Calculated properties

* Be3Zn2S5 [R3m]: r²SCAN lattice parameter along the a axis 3.590 Å, c-axis length 44.27 Å, density ρ 3.206 g/cm^3, mean nearest-neighbour distance 2.157 Å
* Ta$_2$HfSi$_6$ [C222]: TPSS cell volume per atom 14.8 A^3/atom
* Mg$_4$BiAsN$_6$ [Cm]: PBEsol cell volume per atom 13.2 A^3/atom
* Ni5Al [Cmmm]: MACE-MPA-0 (machine-learned potential) heat of formation -0.27 eV/atom
* SnSiSe$_3$ [R$\bar{3}$]: vdW-DF3-opt1 cell volume per atom 24.7 A^3/atom
* MnCo2Sn3 [Cmmm]: r²SCAN DOS within ~0.2 eV of E$_F$ 0.608 states/eV per atom, spin polarisation near the Fermi level -6.36 %, maximum local spin moment 3.449 Bohr magnetons
* SrFeCoP$_2$ [I$\bar{4}$m2]: HSE06 (remark: without LO-TO splitting) highest-frequency Γ mode without LO–TO splitting 422 cm-1
* Sn$_2$GeSi [P3m1], -0.75% biaxial strain in the (11-20) plane: GFN1-xTB (tight binding) (remark: doubtful: this method may have relaxed the cell to another structure than the given one) cell volume per atom 27.0 A^3/atom
* Zr3PbO8 [I-42m]: HSE06 calculated E$_g$ 3.60 eV
* MgZnSe$_2$ [P$\bar{4}$m2], +2.25% biaxial strain in the (001) plane, other dimensions held: WC strain energy per atom 8.735 meV/atom, mean in-plane normal stress in the tension-positive convention 2.391 GPa
* SrSiP$_2$ [I$\bar{4}$2d]: HISS hole eff. mass (directional harmonic avg.) 0.406 m_e, shear modulus (VRH average) 29.57 GPa, polycrystalline Young's modulus (Hill) 76.70 GPa, elastic tensor component C$_{11}$ 155.1 GPa, elastic tensor component C$_{12}$ 55.78 GPa, elastic tensor component C$_{13}$ 40.09 GPa
* Fr$_2$BiP$_2$ [Fmmm]: PBEsol cell volume per atom 41.4 A^3/atom
* Cu2MgSiTe4 [I-42m, #121]: SCAN+rVV10 hole eff. mass (directional harmonic avg.) 0.235 m_e
* Al$_6$P$_5$As [P$\bar{4}$m2], +0.8% uniaxial strain along [001]: SOGGA11 cell volume per atom 20.8 A^3/atom
* Pd$_2$CuSn$_2$ [P$\bar{3}$m1]: HISS+SOC cell volume per atom 18.3 A^3/atom
* Ge4SSeTe2 [R3m]: PBEsol cell volume per atom 26.8 A^3/atom